| Compound | System | Functional | Remark | Initial-state Ga 1s binding-energy shift (relative to its element's mean in the defect-free film) [eV] | Initial-state Ga 1s binding-energy shift (relative to the same atom without the defect) [eV] |
|---|---|---|---|---|---|
| low-density a-InGaZnO$_{4}$ (ρ = 5.24 g/cm³) | Ga atom (bonded to 4 O; 3.09 Å from the defect) at an O vacancy holding two H (charge 0; as two H on metals; the missing O was bonded to 2 In and 2 Zn; nearest metals Zn at 2.1 Å, In at 2.2 Å, Zn at 2.6 Å, In at 3.2 Å and Ga at 3.4 Å) | r2SCAN | not checked against measurements; a learned potential made the glass; includes a lasting rearrangement of the glass; with the core hole its sign may differ | -0.02 | 0.01 |